Calculated properties

crystal; symmetry; functional; remark; formation energy referenced to the Pmm2 phases of TiTa2MoSi8 and TiV2MoSi8 [meV per atom]
orthorhombic TiTaVMoSi8; Pmm2, No. 25; DFT (PBEsol); doubtful: it includes the strain energy of another functional's geometry; 2.193